optB86b-vdW gives a bilayer of GaSe-type Ga2SSe (S-Ga-Ga-Se from the bottom) on H-MoTe2 in AbA CaaC stacking (bottom-up stacking notation, uppercase anions, strained into a commensurate 1×1 cell) (remark: not checked against measurements) an electrostatic potential step (vacuum above minus below) of 289.4 mV, an interlayer shear mode of rigid layers of 12.9 cm-1 and an interlayer breathing mode of rigid layers of 24.9 cm-1.
optB86b-vdW predicts that a parallel bilayer of GaSe-type AlSe on SnS2 midway between AbC AbbA and AbC BccB stacking (bottom-up stacking notation, uppercase anions, strained into a commensurate 1×1 cell) (remark: not checked against measurements) has an electrostatic potential step (vacuum above minus below) of 122.4 mV.